{"formula": "CoSc(BO₃)₂", "sg": "R32, rhombohedral", "xc": "r2SCAN+rVV10", "ρ_calc [g cm⁻³]": 4.17, "energy relative to the most stable decomposition products [meV atom⁻¹]": 53, "cohesion energy [eV atom⁻¹]": 6.51}
{"formula": "SnB₂O₃F₂", "sg": "P31m, trigonal", "xc": "r2SCAN+rVV10", "ρ_calc [g cm⁻³]": 4.60, "energy relative to the most stable decomposition products [meV atom⁻¹]": -32, "cohesion energy [eV atom⁻¹]": 5.87}
{"formula": "CdHSI", "sg": "Pmn21", "xc": "rev-vdW-DF2", "ρ_calc [g cm⁻³]": 4.76, "energy relative to the most stable decomposition products [meV atom⁻¹]": 12}
{"formula": "Ba₃TiO₅", "sg": "I4/mcm, tetragonal", "xc": "r2SCAN+rVV10", "ρ_calc [g cm⁻³]": 5.74, "energy relative to the most stable decomposition products [meV atom⁻¹]": -15, "cohesion energy [eV atom⁻¹]": 6.11}
{"formula": "AlSi2O5(OH)", "sg": "P-1", "xc": "r2SCAN+rVV10", "ρ_calc [g cm⁻³]": 2.88, "energy relative to the most stable decomposition products [meV atom⁻¹]": 4, "cohesion energy [eV atom⁻¹]": 6.13, "observed": "density 2.8 g/cm³ (pyrophyllite)"}
{"formula": "LiH₂PO₄", "sg": "Fdd2, orthorhombic", "xc": "PBEsol", "ρ_calc [g cm⁻³]": 2.38, "observed": "LiH2PO4 (Pna21): density 2.03 g/cm³"}
{"formula": "Rb₄K₆Tl₅Cl₁₅", "sg": "C2/m, monoclinic", "xc": "r2SCAN+rVV10", "ρ_calc [g cm⁻³]": 4.30, "energy relative to the most stable decomposition products [meV atom⁻¹]": 17, "cohesion energy [eV atom⁻¹]": 3.26}
{"formula": "PtGe2", "sg": "Fm-3m", "xc": "PBEsol", "ρ_calc [g cm⁻³]": 10.47, "electronic density of states at the Fermi level N(E_F) [per eV per atom]": 0.41}
{"formula": "pyrophanite (MnTiO₃)", "xc": "r2SCAN+U", "ρ_calc [g cm⁻³]": 4.59, "observed": "density 4.605 g/cm³ (pyrophanite, X-ray density)"}
{"formula": "BaGaSbO", "sg": "R3m, rhombohedral", "xc": "r2SCAN", "ρ_calc [g cm⁻³]": 5.46, "energy relative to the most stable decomposition products [meV atom⁻¹]": -66, "cohesion energy [eV atom⁻¹]": 4.23}
{"formula": "CaGa₂P₂", "sg": "P6₃/mmc, hexagonal", "xc": "r2SCAN+rVV10", "ρ_calc [g cm⁻³]": 3.87, "energy relative to the most stable decomposition products [meV atom⁻¹]": -36, "cohesion energy [eV atom⁻¹]": 3.89, "observed": "density 3.853 g/cm³ (hexagonal, single crystal, 200 K, X-ray density)"}
{"formula": "CaTiO₃", "sg": "R3c, rhombohedral", "xc": "r2SCAN", "ρ_calc [g cm⁻³]": 3.98, "energy relative to the most stable decomposition products [meV atom⁻¹]": 10, "cohesion energy [eV atom⁻¹]": 6.50, "observed": "CaTiO3 (perovskite, Pnma): density 4 g/cm³ (approximate)"}
{"formula": "Cs2Se2O5", "sg": "C2/c", "xc": "r2SCAN", "ρ_calc [g cm⁻³]": 4.02, "energy relative to the most stable decomposition products [meV atom⁻¹]": 12, "cohesion energy [eV atom⁻¹]": 3.65}
{"formula": "skutterudite IrP₃", "xc": "r2SCAN", "ρ_calc [g cm⁻³]": 7.28, "energy relative to the most stable decomposition products [meV atom⁻¹]": -125, "cohesion energy [eV atom⁻¹]": 5.07, "observed": "density 7.36 g/cm³ (skutterudite)"}
{"formula": "KC₈", "sg": "P6/mmm, hexagonal", "xc": "PBEsol", "ρ_calc [g cm⁻³]": 2.01, "electronic density of states at the Fermi level N(E_F) [per eV per atom]": 0.25}
{"formula": "LiYAuTl", "sg": "F-43m", "xc": "PBEsol", "ρ_calc [g cm⁻³]": 10.45}
{"formula": "NbCrP", "sg": "Pnma, orthorhombic", "xc": "r2SCAN", "ρ_calc [g cm⁻³]": 7.14, "energy relative to the most stable decomposition products [meV atom⁻¹]": -25, "cohesion energy [eV atom⁻¹]": 5.20, "electronic density of states at the Fermi level N(E_F) [per eV per atom]": 0.36}
{"formula": "Ta₃GaB₄", "sg": "Pmmn, orthorhombic", "xc": "r2SCAN", "ρ_calc [g cm⁻³]": 12.52, "energy relative to the most stable decomposition products [meV atom⁻¹]": 46, "cohesion energy [eV atom⁻¹]": 7.11, "electronic density of states at the Fermi level N(E_F) [per eV per atom]": 0.19}
{"formula": "Lu₃Al₅C₆", "sg": "P31m, trigonal", "xc": "r2SCAN+rVV10", "ρ_calc [g cm⁻³]": 6.79, "cohesion energy [eV atom⁻¹]": 6.09}
{"formula": "orthorhombic BaBr₂", "xc": "r2SCAN+rVV10", "ρ_calc [g cm⁻³]": 4.90, "energy relative to the most stable decomposition products [meV atom⁻¹]": -834, "cohesion energy [eV atom⁻¹]": 4.29, "observed": "density 4.781 g/cm³ (C23), cohesive energy 4.04 eV per atom (heats of formation)"}
{"formula": "Zr₇O₉F₁₀", "sg": "Pbam, orthorhombic", "xc": "r2SCAN+rVV10", "ρ_calc [g cm⁻³]": 4.51, "energy relative to the most stable decomposition products [meV atom⁻¹]": 129, "cohesion energy [eV atom⁻¹]": 6.75, "observed": "density 4.59 g/cm³ (single crystal, X-ray density)"}
{"formula": "Bi2MgI2", "sg": "P-3m1", "xc": "r2SCAN+rVV10", "ρ_calc [g cm⁻³]": 6.26, "energy relative to the most stable decomposition products [meV atom⁻¹]": 50, "cohesion energy [eV atom⁻¹]": 2.65}
{"formula": "PbSnW2O8", "sg": "P1", "xc": "r2SCAN+rVV10", "ρ_calc [g cm⁻³]": 7.72, "energy relative to the most stable decomposition products [meV atom⁻¹]": 41, "cohesion energy [eV atom⁻¹]": 5.89}
{"formula": "Na₂Cd₂TeO₆", "sg": "C2/m, monoclinic", "xc": "r2SCAN+rVV10", "ρ_calc [g cm⁻³]": 5.57, "energy relative to the most stable decomposition products [meV atom⁻¹]": 34, "cohesion energy [eV atom⁻¹]": 3.75}